Computed values

HSE06 gives cadmium germanium arsenide in No. 122 (remark: a coarse k-mesh leaves it low) an electronic dielectric constant of 10.1. Experimentally, it has an electronic permittivity of 12.984 (chalcopyrite, along c). r2SCAN predicts that CdS in P63mc (remark: a coarse k-mesh leaves it low) has an electronic dielectric constant of 5.3. As measured, CdS (wurtzite, P63mc) has an electronic permittivity of 5.4. r2SCAN gives strontium stannate in No. 62 (remark: a coarse k-mesh leaves it low) an electronic dielectric constant of 4.0. r2SCAN predicts that CuAlS2 in I-42d (remark: a coarse k-mesh leaves it low) has an electronic dielectric constant of 6.0. r2SCAN gives CuGaS2 in I-42d (remark: a coarse k-mesh leaves it low) an electronic dielectric constant of 7.2. In experiments on CuGaS2 (I-42d), the electronic permittivity is 6.15 (298 K). r2SCAN gives AgGaSe2 in I-42d (remark: a coarse k-mesh leaves it low) an electronic dielectric constant of 7.4. In experiments on it, the electronic permittivity is 6.8 (298 K). r2SCAN predicts that lithium fluoride in No. 225 (remark: a coarse k-mesh leaves it low) has an electronic dielectric constant of 2.0. In the lab, it shows an electronic permittivity of 1.93 (low temperature). r2SCAN gives boron nitride in No. 194 (remark: a coarse k-mesh leaves it low) an electronic dielectric constant of 3.9. When BN (cubic) is measured, the electronic permittivity is 4.5 (polycrystal, 298 K, hot-pressed compact of crystallites, infrared reflectivity oscillator analysis). r2SCAN predicts that germanium in No. 227 (remark: a coarse k-mesh leaves it low) has an electronic dielectric constant of 15.1. Experimentally, Ge (cubic, Fd-3m) has an electronic permittivity of 16.